LDA (VWN) gives Ti2CrWC4 in R-3m a density of states N(E) averaged over approximately E_F ± 0.4 eV of 0.489 states/eV per atom.

HSE06@PBE predicts that a two-dimensional structure of CdI2-type magnesium iodide (number of layers: 4) has a calculated band gap of 4.6 eV.

r2SCAN+rVV10 gives the (11-20) surface of SnGe2SSe2 in P3m1 (4.0 Å film) an E_vac − E_VBM of 5.1 eV.

DFT (PBE) gives a sheet of CoC2N2S2 in C2/m (1 layer) a magnetic moment of 0.1 Bohr magnetons per atom.

DFT (PBE) predicts that the (100) surface of Sc2Ni2Sn in P4/mbm (3.6 Å film) has a density of states N(E) averaged over approximately E_F ± 0.2 eV of 0.819 states/eV per atom.

PET-OMAD-S (machine-learned potential) predicts that Sn4Si4C5Ge3 in Pm has a bulk elastic modulus of 107 GPa.

DFT (PBEsol) predicts that the (100) surface plane of RuIr in C2/m (d_slab = 13.2 Å) has an E_surf of 2.8 J/m^2.

DFT (PBE) gives MgZnSe2 in P6_3mc a cell parameter a of 4.144 Å, a lattice parameter c of 13.56 Å, a mass density of 4.079 g/cm^3, a mean distance to the closest neighbouring atom of 2.510 Å and a shortest interatomic distance of 2.481 Å.

rSCAN predicts that PtSSe in P2_1/m (remark: doubtful: the average over energy may be far from the value at the Fermi level itself, and can even change the other way) has a density of states N(E) averaged over approximately E_F ± 0.4 eV of 0.163 states/eV per atom.

PET-MAD-S 1.6 (machine-learned potential) gives In2PSb in P3m1 a shear modulus (VRH average) of 23.33 GPa, a VRH Young's modulus of 60.83 GPa, an elastic modulus C11 of 83.14 GPa, an elastic modulus C12 of 36.55 GPa, an elastic modulus C13 of 30.31 GPa and an elastic modulus C33 of 104.5 GPa.

DFT (PBEsol) predicts that molybdenum (Mo) has a cell parameter a of 3.130 Å, a mass density of 10.39 g/cm^3, a mean distance to the closest neighbouring atom of 2.711 Å and a shortest interatomic distance of 2.711 Å. When it is measured, a = 3.1 Å (bcc, 298 K) and the density is 10.2 g/cm³ (bc cubic, 293 K).

AM05 gives the (001) surface of GaAlS3 in C2/m (6.8 Å film) (remark: doubtful: it includes the strain energy of another functional's geometry) an E_surf of 0.7 J/m^2.